| Compound | Functional | Energy above the quartz form [kJ/mol per T] |
|---|---|---|
| ATS-type SiO2 at 380 K and 8 bar | PBE-D3(BJ) | 10.2 |
| CAN-AlPO₄ (305 K, 1 bar) | PBE-D3(BJ) | 10.4 |
| ATS-type BPO4 at 412 K and 3 bar | PBE-D3(BJ) | 2.84 |